DFT results

compound; symmetry; system; method; remark; result
PdPtTe4; P21/c; -; r2SCAN+rVV10; -; "lattice parameter a 6.647 Å; b 6.636 Å; cell parameter along the c axis 6.606 Å"
NbTaO5; Pm; neutral missing Ta atom (V(Ta)), periodic cell with 28 atoms; DFT (PBEsol); -; "average displacement of first-nearest-neighbor atoms away from the defect site 0.121 Å; maximum displacement of a host atom from its unrelaxed position 0.585 Å"
Au2AlSn; P-6m2; (11-20) surface, 8.2 Å film; DFT (PBEsol); -; WF 4.41 eV
AlInAsSb; P3m1; (11-20) surface plane, thickness t = 6.4 Å; SevenNet-0 (machine-learned potential); -; γ_surf 0.29 J/m2
BiIn; P4/nmm; (100) surface plane, thickness t = 12.4 Å; WC; doubtful; density of states N(E) averaged over approximately E_F ± 0.2 eV 0.573 states/eV per atom
MgCdCr4Se8; F-43m; -; mBJ; -; net spin moment 0.86 Bohr magnetons per atom
Ca2MgCdSi4O12; C2; -; DFT (PBEsol); doubtful: it includes the strain energy of another functional's geometry; energy of mixing ΔE_mix (reference states: CaMgSi2O6 and CaCdSi2O6, both in space group C2/c) 5.036 meV/atom
M-TaYO4; C2/c; -; DFT (r2SCAN); -; static relative permittivity 18.7
TaWSe4; Pmmn; -; PBE+D3(BJ); -; formation energy -0.68 eV per atom
AlSc2N3; I4/mmm; -; DFT (PBE); -; "lattice parameter a 3.125 Å; cell parameter along the c axis 13.07 Å; mass density 4.135 g/cm³; avg. NN distance r_NN 2.103 Å; mean Al–neighbor distance (6 nearest neighbors) 2.168 Å"
Co3FeMn4V4Ti4; I4mm; -; SevenNet-0 (machine-learned potential); -; incompressibility 230 GPa
NiLa2Si3; P-6m2; (11-20) surface plane, thickness t = 6.0 Å; DFT (PBE); doubtful: it includes the strain energy of another functional's geometry; γ_surf 1.09 J/m2